{"compound": "RbAu₂AsS₄ (100) surface", "space_group": "No. 23", "system": "t_film = 9.3 Å", "method": "HSE06", "ionization energy [eV]": 6.07}
{"compound": "L12 VRh₃ (111) surface", "system": "t_film = 4.3 Å", "method": "r2SCAN", "work function [eV]": 4.95}
{"compound": "VHf₂NbO₈", "space_group": "No. 35", "system": "neutral oxygen vacancy defect (site 2 of 4), 24-site supercell", "method": "PBEsol", "mean outward shift of the defect site's first shell of neighbours [Å]": 0.122, "largest shift of a host atom [Å]": 0.212}
{"compound": "Cd6Se4TeS", "space_group": "C222", "method": "GLLB-SC", "hole mass (harmonic mean over directions) [m_e]": 0.284}
{"compound": "Cu2HfS3", "space_group": "C2/m", "system": "(110) surface, 10.8 Å film", "method": "HSE06", "ionization energy [eV]": 6.12}
{"compound": "ZnMoO₄", "space_group": "No. 14", "system": "chromium-for-molybdenum substitution, 1 of 4 replaced", "method": "PBEsol", "lattice constant a [Å]": 5.852, "lattice constant b [Å]": 10.13, "lattice constant c [Å]": 11.48, "mean distance from the doped site to its 4 nearest neighbours [Å]": 1.640, "change in volume per atom [%]": -5.912}
{"compound": "TiMo₃Se₄Te₄", "space_group": "No. 156", "system": "neutral molybdenum vacancy defect (site 2 of 3), 36-site supercell, all Δμ = 0 relative to the elemental phases", "method": "PBEsol", "remark": "doubtful: it includes the strain energy of another functional's geometry", "formation energy [eV]": 3.94}
{"compound": "rhombohedral CrCl3", "space_group": "R-3", "system": "sheet, 1 layer", "method": "r2SCAN+rVV10", "ionization energy [eV]": 7.42}
{"compound": "AgCdInSe₃ (010) surface", "space_group": "No. 8", "system": "t_film = 8.5 Å", "method": "HSE06", "computed smallest direct gap [eV]": 1.966}
{"compound": "CoSi₄", "space_group": "No. 152", "system": "neutral silicon vacancy defect (site 3 of 3), 30-site supercell", "method": "optPBE-vdW", "remark": "doubtful: the average over energy may be far from the value at the Fermi level itself, and can even change the other way", "density of states within about 0.4 eV of the Fermi level [states/eV per atom]": 0.294}
{"compound": "NiPt", "space_group": "C2/m", "system": "Co substituting for Ni (next to 4 Ni and 8 Pt), 1 in 16", "method": "PBEsol", "remark": "doubtful: it relaxed to a cell whose proportions differ from the given one's by over 8%", "density of states within about 0.4 eV of the Fermi level [states/eV per atom]": 1.456, "spin polarisation near the Fermi level [%]": -40.23, "net spin moment of the cell [μB]": 16.92, "largest spin moment on one atom [μB]": 1.972}
{"compound": "KPrTe₂ (112̄0) surface", "space_group": "No. 166", "system": "t_film = 4.6 Å", "method": "HSEsol", "remark": "doubtful: this k-mesh is coarse for a metal", "ionization energy [eV]": 5.47}